HSE06 ΔSCF on r2SCAN+rVV10 geometries run on bare m-HfO2(-111) surface, surface O atom (bonded to H and 2 Hf; 0.1 Å above the adsorbate-free surface's top heavy atom) beside reacted tBuOH (split into C4H9O (on Hf) and H (on O)), adsorbate coverage of 0.76 per nm² (remark: its lab check passed, but had no case like this; other products may be lower) finished: O 1s BE (vs. E_vac of the adsorbate-free surface, one-point calibration to experiment) = 537.06 eV, O 1s core-level shift with respect to the substrate line = 1.58 eV